DFT results

BaPd2Ge (R-3m) by r2SCAN => plasma frequency 5.73 eV, rms Fermi velocity 7.47 ×10⁵ m/s, resistivity times mean free path 12.2 ×10⁻¹⁶ Ω m², lowest plasma frequency 1.57 eV, highest plasma frequency 6.93 eV, resistivity times mean free path along best axis 8.41 ×10⁻¹⁶ Ω m²
Al3La5Ni2 (Cmcm) by r2SCAN => plasma frequency 1.92 eV, rms Fermi velocity 2.02 ×10⁵ m/s, resistivity times mean free path 29.0 ×10⁻¹⁶ Ω m², lowest plasma frequency 1.75 eV, highest plasma frequency 2.12 eV, resistivity times mean free path along best axis 24.2 ×10⁻¹⁶ Ω m²
Zr5Sb3As (P63/mcm) by r2SCAN => plasma frequency 3.17 eV, rms Fermi velocity 3.48 ×10⁵ m/s, resistivity times mean free path 18.6 ×10⁻¹⁶ Ω m², lowest plasma frequency 2.85 eV, highest plasma frequency 3.71 eV, resistivity times mean free path along best axis 13.8 ×10⁻¹⁶ Ω m²
InSc2 (P-62m) by r2SCAN => plasma frequency 2.88 eV, rms Fermi velocity 3.31 ×10⁵ m/s, resistivity times mean free path 22.1 ×10⁻¹⁶ Ω m², lowest plasma frequency 1.45 eV, highest plasma frequency 4.54 eV, resistivity times mean free path along best axis 9.66 ×10⁻¹⁶ Ω m²
Rh2MnSi (Fm-3m) by r2SCAN => plasma frequency 4.71 eV, rms Fermi velocity 6.54 ×10⁵ m/s, resistivity times mean free path 15.7 ×10⁻¹⁶ Ω m², spin polarisation of current 98 %
Cu5Mn (C2/m) by r2SCAN => plasma frequency 6.76 eV, rms Fermi velocity 7.79 ×10⁵ m/s, resistivity times mean free path 9.55 ×10⁻¹⁶ Ω m², lowest plasma frequency 6.28 eV, highest plasma frequency 7.04 eV, resistivity times mean free path along best axis 8.94 ×10⁻¹⁶ Ω m²
Bi2SbSc4Se (P2/m) by r2SCAN+rVV10 => plasma frequency 3.37 eV, rms Fermi velocity 5.78 ×10⁵ m/s, resistivity times mean free path 25.2 ×10⁻¹⁶ Ω m², lowest plasma frequency 3.23 eV, highest plasma frequency 3.49 eV, resistivity times mean free path along best axis 23.8 ×10⁻¹⁶ Ω m²
LaNiSn (P-62m) by r2SCAN => plasma frequency 1.98 eV, rms Fermi velocity 3.73 ×10⁵ m/s, resistivity times mean free path 47.4 ×10⁻¹⁶ Ω m², lowest plasma frequency 1.52 eV, highest plasma frequency 2.67 eV, resistivity times mean free path along best axis 25.0 ×10⁻¹⁶ Ω m²
Heusler Ag2InLi by r2SCAN => plasma frequency 8.35 eV, rms Fermi velocity 13.3 ×10⁵ m/s, resistivity times mean free path 9.52 ×10⁻¹⁶ Ω m²
MnCrTe3 (R-3) by r2SCAN+rVV10 => plasma frequency 2.16 eV, rms Fermi velocity 4.08 ×10⁵ m/s, resistivity times mean free path 46.3 ×10⁻¹⁶ Ω m², lowest plasma frequency 2.07 eV, highest plasma frequency 2.33 eV, resistivity times mean free path along best axis 42.4 ×10⁻¹⁶ Ω m²
B3Co7 (P63mc) by r2SCAN => plasma frequency 3.21 eV, rms Fermi velocity 2.81 ×10⁵ m/s, resistivity times mean free path 17.1 ×10⁻¹⁶ Ω m², lowest plasma frequency 2.67 eV, highest plasma frequency 4.07 eV, resistivity times mean free path along best axis 12.0 ×10⁻¹⁶ Ω m²
CuMoTiZr (F-43m) by r2SCAN => plasma frequency 4.51 eV, rms Fermi velocity 4.19 ×10⁵ m/s, resistivity times mean free path 10.3 ×10⁻¹⁶ Ω m²